Simulation summary

At the r²SCAN+rVV10 level, RbCuSe (Pmma) shows a mass that the first step gives off as Se of 11.5 %.

At the r²SCAN+rVV10 level, ordered BaHfSe2.5S0.5 (P2_1/m) shows a mass that the first step gives off as Se of 2.5 %.

At the r²SCAN+rVV10 level, InSiSe3 (P2_1/c) shows a mass that the first step gives off as Se of 41.6 %.

At the r²SCAN+rVV10 level, spinel ZnSc2Se4 shows a mass that the first step gives off as Se of 16.8 %.

At the r²SCAN+rVV10 level, AgZrSe2 (P-3m1) shows a mass that the first step gives off as Se of 11.1 %.

At the r²SCAN+rVV10 level, K3Sr2Y3Se8 (Pm) shows a mass that the first step gives off as Se of 39.8 %.

At the r²SCAN+rVV10 level, Rb5Ca2Y5Se12 (Pm) shows a mass that the first step gives off as Se of 41.6 %.

At the r²SCAN+rVV10 level, ordered In0.5Al0.5Se (I4/mcm) shows a mass that the first step gives off as Se of 52.7 %.